Simulation summary

## Li5TaO5 (C2/m, monoclinic), Ta antisite on the Li site, site 4i at 0.29 0 0.15
HSE06 results
remark: further charges may be stable
(0/-) charge transition level above the VBM: 4.87 eV
(0/-) charge transition level below the CBM: 0.49 eV